Calculated properties

* VLi2O2 (space group C2/m, #12): PBEsol theoretical max. energy gap near EF 0.439 eV, theoretical E_LUMO − E_HOMO 0.439 eV